Simulation summary

r2SCAN on r2SCAN+rVV10 geometries predicts that an N atom (bonded to 3 Si, and to Ge of the surface) of intact adsorbed trisilylamine on bare Ge(100), with buckled dimers (p(2×2)) (coverage 0.78 per nm²) (remark: at best metastable, as a reacted form is lower) has a Bader atomic charge q(N) in the electronic ground state of -2.23 e, a net Bader charge of the core-ionized nitrogen atom, core-hole charge included of -1.74 e and an adsorbate Bader electron gain in the core-hole state (overstates charge transfer) of 0.32.